DFT results

AlGa2N3 (Fmm2) | LAK | effective mass of electrons 0.23 mₑ
Sc₂Ga₃BN₆ (Cm, No. 8) | DFT-PBE | effective mass of electrons 0.31 mₑ
Li2TaVO6 (R3) | vdW-DF (remark: doubtful) | effective mass of electrons 2.19 mₑ
Cs2LiLuCl6 (R-3m) | r²SCAN+rVV10 | effective mass of electrons 1.44 mₑ
Sn₂CO₆ (C2, No. 5) | DFT-r2SCAN | effective mass of electrons 0.42 mₑ
Ba₃ZrTi₂O₉ (Amm2, No. 38), -1% (001) biaxial strain | DFT-PBEsol | effective mass of electrons 0.61 mₑ
demicheleite-(I) (BiSI), -4.5% strain along [100], no Poisson relaxation | r²SCAN+D3(BJ) | effective mass of electrons 0.36 mₑ
HfSi₃C₄ (R3m, No. 160) | DFT-PBEsol | effective mass of electrons 0.70 mₑ
Ga₆N₅P (P6̄m2, No. 187) | PBE+D3(BJ) (remark: doubtful: the gap is so narrow that the bands may be inverted) | effective mass of electrons 0.14 mₑ
PbCd₃S₄ (R3m, No. 160) | DFT-PBE | effective mass of electrons 0.28 mₑ
WSSe, two-dimensional crystal | GLLB-SC | effective mass of electrons 0.38 mₑ
InGaAlP₃ (Cm, No. 8) | DFT-r2SCAN (remark: doubtful) | effective mass of electrons 0.36 mₑ
PbSe2O5 (P21/c) | PBE+rVV10L | effective mass of electrons 1.81 mₑ
NaLiBr₂ (P4/mmm, No. 123) | DFT (LDA) | effective mass of electrons 0.31 mₑ
GeSi₅N₈ (Pm, No. 6), +2.4% (010) biaxial strain | AM05 (remark: doubtful) | effective mass of electrons 0.79 mₑ
Sn₃MgO₄ (Amm2, No. 38) | DFT-PBE | effective mass of electrons 0.31 mₑ
Al₅C₃N (P6₃/mmc, No. 194), under uniaxial strain of -1% in the [0001] direction | PBE+D3 | effective mass of electrons 0.34 mₑ
Si₂GeN₄ (P2₁/m, No. 11) | DFT-PBEsol | effective mass of electrons 0.42 mₑ
SrCaNCl (R3m, No. 160) | DFT-r2SCAN | effective mass of electrons 0.58 mₑ
3C-SiC (F-43m), -1.5% uniaxial strain along [001] | PBE+D3(BJ) (remark: doubtful: the result may have an error that comes from the set-up or the analysis) | effective mass of electrons 0.30 mₑ; vs expt.: unstrained SiC (zincblende, F-43m): electron mass = 0.31 m_e
Zn4SiGe3N8 (P1), +1.2% uniaxial strain along [010] | DFT-r2SCAN | effective mass of electrons 0.23 mₑ
SnSiO4 (C2), +2% biaxial strain in the (010) plane | DFT (LDA) | effective mass of electrons 0.61 mₑ
RbSO₂F (P2₁/m, No. 11), -1% (001) biaxial strain | PBEsol+D3 (remark: doubtful) | effective mass of electrons 1.74 mₑ
WMoSe₃Te (P3m1, No. 156), -3.6% (0001) biaxial strain | r²SCAN+D3(BJ) | effective mass of electrons 0.51 mₑ
HfZrO₄ (Pmmn, No. 59) | DFT-PBEsol | effective mass of electrons 0.89 mₑ
K2TaNbO6 (P4/mmm), +1.5% shear strain between [110] and [001] | DFT-PBEsol (remark: doubtful) | effective mass of electrons 0.40 mₑ
CaZnO₂ (R3̄m, No. 166) | LAK | effective mass of electrons 0.33 mₑ
Zn₄S₃Te (P3m1, No. 156) | AM05 | effective mass of electrons 0.14 mₑ
Cs₂SiF₆ (Fm3̄m, No. 225) | BLYP | effective mass of electrons 0.51 mₑ
ScAl₂B₃N₆ (Amm2, No. 38), same cell size and shape as GaAl₂B₃N₆ | DFT (LDA) | effective mass of electrons 0.48 mₑ
CdSbScS₄ (I4̄, No. 82) | DFT-PBEsol | effective mass of electrons 0.61 mₑ
alpha-GeSe (Pnma) | rev-vdW-DF2 | effective mass of electrons 0.22 mₑ